Computed values

step O3* → O2* + O* on hfac-precovered Rh(111) (1.3 hfac/nm²), 1.57 nm² cell, hfac: hexafluoroacetylacetonate by optB88-vdW//rev-vdW-DF2 (remark: the same calculation in rev-vdW-DF2 missed its lab check on clean surfaces' barriers; no saddle, as the path falls straight to the products; a reactant or product has no intact minimum) → energy of the proposed path's top above the separately adsorbed products 2.40 eV, energy of the proposed path's top relative to the gas-phase reactant -2.90 eV
H2O2* → 2 OH* step on Mo(110) bearing an adlayer of 1.7 C6H6/nm², slab cell with a surface area of 1.75 nm² by r2SCAN+rVV10//rev-vdW-DF2 (remark: the same calculation in rev-vdW-DF2 missed its lab check on clean surfaces' barriers; no saddle, as the path falls straight to the products; a reactant or product has no intact minimum) → energy of the proposed path's top above the separately adsorbed products 5.46 eV, energy of the proposed path's top relative to the gas-phase reactant -1.02 eV
SiH2I2(ads) → SiH2I(ads) + I(ads) on TiSi2(111) (C54 phase, Si termination, Cl precoverage 10.3 nm⁻²), slab cell with a surface area of 1.36 nm² by r2SCAN+rVV10//rev-vdW-DF2 (remark: the same calculation in rev-vdW-DF2 missed its lab check on clean surfaces' barriers; the surface itself rearranges; the layer rearranges into a higher form than its reference, and a lower one may exist; an adsorbed state may be short-lived; the layer rearranges into a lower form than its reference; the layer has a lower arrangement that the search missed; the barrier may be too high, as the path starts above the reactants' lowest state; counts from the reactant's rearranged layer; the top may be too high, as its layer is in a higher form than the reactant's; may include a further rebuilding of the surface; no saddle was found on the path) → energy of the proposed path's top above the separately adsorbed products 2.40 eV
the reaction Si3H8* → SiH3SiH2* + SiH3* on Si-terminated CoSi2(111) precovered with 6.3 CH2CHCH2 per nm², 1.12 nm² cell by RPBE//rev-vdW-DF2 (remark: the surface itself rearranges; the layer rearranges into a higher form than its reference, and a lower one may exist; the search may have missed a lower arrangement of the layer; no saddle, and the path may rise further) → energy of the proposed path's top above the separately adsorbed products 0.50 eV
Si3H8_ad → SiH3SiH2_ad + SiH3_ad on I-precovered Mo3Si(110) (Si-term., 5.9 I_ad/nm²), slab cell with a surface area of 1.35 nm² by optB88-vdW//rev-vdW-DF2 (remark: the same calculation in rev-vdW-DF2 missed its lab check on clean surfaces' barriers; an adsorbed state may be short-lived; the layer rearranges into a higher form than its reference, and a lower one may exist; no saddle, and the path may rise further) → energy of the proposed path's top above the separately adsorbed products 0.86 eV
H2* → 2 H* on I-precovered Ir(111) (5.8 I/nm²), slab cell with a surface area of 1.03 nm² by r2SCAN+rVV10//rev-vdW-DF2 (remark: the same calculation in rev-vdW-DF2 missed its lab check on clean surfaces' barriers; no saddle, as the path falls straight to the products; the top lies below the separated reactants or products) → energy of the proposed path's top above the separately adsorbed products 0.86 eV, energy of the proposed path's top relative to the gas-phase reactant -0.34 eV
O3(ads) → O2(ads) + O(ads) on Ru(10-15) with 0.6 nm⁻² of preadsorbed para-cymene, 1.69 nm² cell, cymene: p-cymene by rev-vdW-DF2 (remark: this method missed its lab check on clean surfaces' barriers; an adsorbed state may be short-lived; it may split as it lands; the search may have missed a lower arrangement of the layer; no saddle, as the path falls straight to the products; a reactant or product has no intact minimum) → energy of the proposed path's top above the separately adsorbed products 3.64 eV
reaction Si3H8* → SiH3SiH2* + SiH3* on Si-terminated NiSi2(111) precovered with 5.2 CH2CHCH2 per nm², slab cell with a surface area of 1.15 nm² by rev-vdW-DF2 (remark: this method missed its lab check on clean surfaces' barriers; the surface itself rearranges; the layer rearranges into a higher form than its reference, and a lower one may exist; the layer has a lower arrangement that the search missed; the search may have missed a lower arrangement of the layer; no saddle, and the path may rise further) → energy of the proposed path's top above the separately adsorbed products 2.62 eV